low-density amorphous InGaZnO₄ (4.75 g/cm³), Ga atom (bonded to 4 O at 1.81 to 1.90 Å) (the higher in coupling of 2 such), non-defective cell, melt-quench realization 1 by DFT (r2SCAN) (remark: such values missed their lab check; a learned potential made the glass; the sign means little, as η is near 1) -> C_Q(⁷¹Ga) 17.9 MHz, EFG tensor asymmetry 0.90
amorphous In-Ga-Zn oxide (In:Ga:Zn = 1:3:2), Ga atom (bonded to 4 O; 3.69 Å from the defect) at an O vacancy (charge +2; the missing O was bonded to 2 In and 2 Zn; nearest metals In at 2.0 Å, In at 2.2 Å, Zn at 2.7 Å, Zn at 3.2 Å and Zn at 3.7 Å) by LAK on r²SCAN geometries (remark: such values missed their lab check; a learned potential made the glass; the sign means little, as η is near 1) -> C_Q(⁷¹Ga) 9.0 MHz